Computed values

According to DFT-PBEsol, W65C35 (amorphous) (melt-quenched) (remark: some light atoms bonded to each other; a learned potential made the glass) has a typical distance from C to the nearest C of 2.79 Å, a typical distance from C to the nearest W of 2.08 Å and a typical distance from W to the nearest W of 2.70 Å.